Computed values

gaseous GeH3F, name: fluorogermane by PBE0-D3(BJ)//ωB97X-D3(BJ) (remark: not checked against measurements) -> adiabatic ionization energy (rearranged cation) 10.07 eV
β-Si3N4 in P63/m, Ge on Si's site next to a vacancy of Si, charge -1, spin 1/2, about C1 symmetry, nucleus: N with 3 Si at 1.74 to 1.75 Å, 2.6 Å from the atom with the most spin by r2SCAN on HSE06 geometries (remark: in a test radical the isotropic part was over 25% off the all-electron value) -> isotropic part of the nitrogen-14 hyperfine tensor 13.1 MHz, axial part b of the ¹⁴N hyperfine interaction (A∥ = a_iso + 2b) 5.76 MHz
bare amorphous InGaZnO4, surface Zn atom (bonded to 3 O, and to C of the adsorbate; 1.7 Å below the adsorbate-free surface's top heavy atom) beside reacted AlMe3 (split into C2H6Al (on O and Zn) and CH3 (on In)), coverage 0.86 per nm² by PBEsol ΔSCF on r2SCAN+rVV10 geometries (remark: its lab check passed, but had no case like this; one small patch, and a learned potential made the glass; its calibration, in a metal, may not carry over; other products may be lower) -> Zn 2p3/2 binding energy (referenced to the vacuum level of the adsorbate-free surface, calibrated to one measured line) 1027.81 eV
unsupported (001) nanosheet comprising 6 cationic layers of orthorhombic Pca21-HfO2, c as the polar axis, uptake of 3 H2O per surface plus transfer of 1 H⁺ from the positive to the negative surface, cell area 26 Å² by r2SCAN on r2SCAN+rVV10 geometries (remark: not checked against measurements; rough, as the bare film leaves this phase) -> ΔE per cell for H2O uptake by the bare film (ΔE < 0 is favorable) -6.967 eV
gaseous MnH, name: manganese monohydride by binary-encounter-Bethe (BEB) theory on Hartree-Fock orbitals with an ωB97M-V threshold (remark: not checked against measurements; Hartree-Fock's electronic state may differ from DFT's; a ground state's spin is unsure) -> peak electron-impact TICS 4.75 Å², peak position of the electron-impact ionization cross section 51 eV
β-Ga2O3, Sn_i diffusion, path: the lowest for long-range travel along one line, charge +2 by r2SCAN (remark: a rival form or path lies close; not checked against measurements) -> E_m(ΔV/V_0 = -1.5%, hydrostatic strain) 1.199 eV, E_m(ΔV/V_0 = +1.5%, hydrostatic strain) 1.138 eV, activation energy for migration under -2% biaxial strain in the (001) plane 1.042 eV, activation energy for migration under +2% biaxial strain in the (001) plane 1.426 eV, migration energy at -1% strain under uniaxial stress along [100] 1.221 eV, migration energy at +1% strain under uniaxial stress along [100] 1.118 eV
GaAl7N8 in Cm, Si at the Ga position (Si_Ga), atomically ordered alloy, growth limit most favourable to defect formation, silicon and gallium chemical potentials of -1.24 and 0 eV, respectively, measured from the elements by r2SCAN with HSE06 band edges + a hydrogenic model with r2SCAN's band mass (remark: not checked against measurements) -> formation energy in the 0 charge state with the Fermi level at the valence band maximum 2.40 eV
CHC(C)O adsorbed on Mo(321) by rev-vdW-DF2 (remark: this method missed its lab check) -> formation energy E_f with respect to gaseous CH4, H2O and H2 1.97 eV
Ir(PF3)2 adsorbed on Ir(111) by rev-vdW-DF2 (remark: this method missed its lab check) -> formation energy (reference phases: Ir(s), HF(g), PH3(g), H2(g)) -4.89 eV
H-free amorphous silicon oxycarbide with 9 at.% C (Si42C10O64 model), one CH4 molecule, at rest in the deepest energy well of a single cell, centered 3.35 Å from the closest atom of the undisturbed matrix, with a closest contact of 3.01 Å between H and O by r2SCAN+rVV10 (remark: the glass is a bond-switching model) -> 7th highest guest harmonic frequency in the frozen-host approximation 1310 cm⁻¹, 8th highest guest harmonic frequency in the frozen-host approximation 1310 cm⁻¹, 9th highest guest harmonic frequency in the frozen-host approximation 1300 cm⁻¹, 10th highest guest harmonic frequency in the frozen-host approximation 160 cm⁻¹, 11th highest guest harmonic frequency in the frozen-host approximation 130 cm⁻¹
TiAl3 in I4/mmm, interstitial Cl, most stable site, Cl next to 3 Al and 2 Ti, host Al displaced off the lattice sites by r2SCAN (remark: rough, from a coarse k-mesh) -> relaxation volume 24.8 Å3
pristine W(110), reaction [C2H5O]* + Mo(NtBu)2(NMe2)2 → NMe2* + [C2H5O]Mo(NtBu)2(NMe2) (Mo(NtBu)2(NMe2)2 = bis(tert-butylimido)bis(dimethylamido)molybdenum) at a full inhibitor layer of ethanol (bound by EtOH → C2H5O* + ½ H2; 6.7 per nm²), less one molecule per cell,, lateral cell area: 1.48 nm² by r2SCAN+rVV10 (remark: not checked against measurements; the reference layer relaxed to a lower form; the separated products may be too high) -> ΔE, separated reactants → separated products 0.74 eV
an N dangling bond (backed by two Si) near the interface of nitrided SiO2 on Si(001), 1.9 Å into the amorphous SiO2 from interface 2, total charge +1, reaction: N-H → bare N + H in a nearby bond by r2SCAN (remark: one path at one site in one model; a carrier stays in the bands, so the reacting atoms have another charge; not checked against measurements) -> ΔE‡ (forward) 3.65 eV, reverse activation energy 0.68 eV, reaction energy ΔE_r (E_FS − E_IS) 2.97 eV
reaction SiH2Cl2* → SiHCl2* + H* on Si-terminated CoSi2(111) precovered with 5.4 SiCl per nm², simulation cell of 1.12 nm² in the surface plane by rev-vdW-DF2 (remark: not checked against measurements) -> energy change of the surface reaction, each species adsorbed on its own -0.30 eV
wurtzite AlN with Li on 16.7% of the cation sites and P on 16.7% of the cation sites, stress-free, one quasi-random Al32Li8P8N48 cell by r2SCAN -> c-axis longitudinal speed of sound under open-circuit conditions 9.58 km s⁻¹
AlN, C-H pair (C_N–H_i), ground-state structure at each charge state q by HSE06 (remark: not checked against measurements) -> V_rel (q = +1, E_F = VBM) 5.6 Å3, relaxation volume in charge state +1 with the Fermi level at the conduction band minimum 12.6 Å3, biaxial strain coefficient of the formation energy ((001) plane, tensile strain positive) in charge state +1, Fermi energy at the valence-band maximum -56 meV/%, strain derivative of the defect formation energy for uniaxial stress along [100] (tensile strain positive), charge state +1, E_F at the VBM, minimum over defect orientations -54 meV/%, maximum strain derivative of the defect formation energy over orientations, uniaxial tension along [100], charge state +1, Fermi level at the VBM -3 meV/%